First-principles data

Within ωB97M-V//ωB97X-D3(BJ), the gas-phase dissociative electron attachment e⁻ + Hnacnac → CH3NHC(CH2)CHC(CH3)NCH3 + H⁻ (parent molecule: N,N'-dimethyl-2,4-pentanediimine (enamine)) (remark: not checked against measurements) is found to have a thermochemical threshold Eth(0 K) of 2.96 eV.

electron-impact cracking of SiBrI gas to SiBr⁺ + I + 2e⁻ was studied in CCSD(T)//ωB97X-D3(BJ) (remark: not checked against measurements), where its thermochemical threshold Eth(0 K) equals 10.09 eV.

Within B2GP-PLYP-D3(BJ)//ωB97X-D3(BJ), the gas-phase ion-pair formation e⁻ + SnClI2 → SnClI⁺ + I⁻ + e⁻ (remark: not checked against measurements) is found to have a thermochemical threshold Eth(0 K) of 7.17 eV.

Within PBE0-D3(BJ)//ωB97X-D3(BJ), the gas-phase dissociative ionization e⁻ + FeCp(CO) → Fe(CO) + Cp⁺ + 2 e⁻ (remark: not checked against measurements; a ground state's spin is unsure) is found to have a thermochemical threshold Eth(0 K) of 12.18 eV.